## gas-phase reaction LaCp3 + HF → LaCp2F + CpH
CCSD(T)//PBE0-D3(BJ) results
remark: not checked against measurements; the saddle lies below the separated products; the reactants first form a complex; the barrier from the reactants' complex may be much higher
ΔH^‡ at 298 K for one step, referenced to isolated reactants: -9.1 kJ mol⁻¹

## gas-phase reaction Al(N(CH3)2)2(Me-amd) → Al(CH3NC(CH2)NCH3)(N(CH3)2) + HN(CH3)2, Me-amd: N,N'-dimethylacetamidinate
ωB97M(2)//PBE0-D3(BJ) results
remark: the same calculation in ωB97M-V missed its lab check on main-group barriers; the saddle lies below the separated products
enthalpy barrier at 298 K for one step: 170.9 kJ mol⁻¹

## the gas-phase oxidative addition Ru(PhEt) + NH3 → RuH(PhEt)(NH2), PhEt: ethylbenzene
PW6B95-D3(BJ)//ωB97X-D3(BJ) (ωB97X-V for some structures) results
remark: the same calculation in ωB97M-V missed its lab check on activation energies
H(TS) − H(separated reactants) at 298 K on the triplet (S = 1) surface: 14.1 kJ mol⁻¹

## gas-phase reaction Zr(NEtMe)4 + NH3 → Zr(NH2)(NEtMe)3 + HNEtMe
ωB97M-V//PBE0-D3(BJ) results
remark: not checked against measurements; the barrier from the reactants' complex may be much higher
ΔH^‡ at 298 K for one step, referenced to isolated reactants: 14.0 kJ mol⁻¹
Gibbs free energy of activation at 298 K and 1 bar (one step, relative to separated reactants): 64 kJ mol⁻¹
Gibbs free energy of activation at 500 K and 1 bar (one step, relative to separated reactants): 98 kJ mol⁻¹
Gibbs free energy of activation at 700 K and 1 bar (one step, relative to separated reactants): 130 kJ mol⁻¹

## gas-phase oxygen atom transfer reaction MoO₂Br₂ + CO → MoOBr₂ + CO₂
ωB97M-V//ωB97X-D3(BJ) results
remark: this method missed its lab check on activation energies
H(TS) − H(separated reactants) at 298 K on the triplet (S = 1) surface: 242.4 kJ mol⁻¹

## gas-phase reaction Zr(OtBu)4 → Zr(OH)(OtBu)3 + Me2C=CH2
ωB97M(2)//PBE0-D3(BJ) results
remark: not checked against measurements
one-step enthalpic barrier at 298 K: 252.7 kJ mol⁻¹

## the gas-phase abstraction CuI + CH3 → Cu + CH3I
ωB97M-V//ωB97X-D3(BJ) results
remark: this method missed its lab check on activation energies; the saddle lies below the separated products
doublet TS enthalpy relative to isolated reactants (T = 298 K): 33.4 kJ mol⁻¹

## gas-phase reaction Ta(OMe)5 + SiH4 → TaH(OMe)4 + SiH3(OMe)
ωB97M-V//PBE0-D3(BJ) results
remark: not checked against measurements; the saddle lies below the separated products
ΔH^‡ at 298 K for one step, referenced to isolated reactants: 27.2 kJ mol⁻¹
Gibbs free energy of activation at 298 K and 1 bar (one step, relative to separated reactants): 77 kJ mol⁻¹
Gibbs free energy of activation at 500 K and 1 bar (one step, relative to separated reactants): 111 kJ mol⁻¹
Gibbs free energy of activation at 700 K and 1 bar (one step, relative to separated reactants): 145 kJ mol⁻¹

## gas-phase reaction SeH(OiPr) → Se + iPrOH
PBE0-D3(BJ) results
remark: not checked against measurements; the products need a change of spin
one-step enthalpic barrier at 298 K: 160.3 kJ mol⁻¹
activation entropy ΔS‡ at T = 298 K and p = 1 bar for a single step: -3 J/(mol K)

## protonolysis reaction SiH₂I₂(g) + N₂H₄(g) → SiHI₂NHNH₂(g) + H₂(g)
ωB97M-V//ωB97X-D3(BJ) results
remark: this method missed its lab check on activation energies
singlet TS enthalpy relative to isolated reactants (T = 298 K): 126.0 kJ mol⁻¹

## gas-phase reaction In(NEtMe)3 → In(NHMe)(NEtMe)2 + C2H4
r²SCAN-D4//PBE0-D3(BJ) results
remark: not checked against measurements
one-step enthalpic barrier at 298 K: 235.2 kJ mol⁻¹

## gas-phase reaction Pb(OMe)4 → PbH(OMe)3 + HCHO
ωB97M(2)//PBE0-D3(BJ) results
remark: not checked against measurements
one-step enthalpic barrier at 298 K: 191.6 kJ mol⁻¹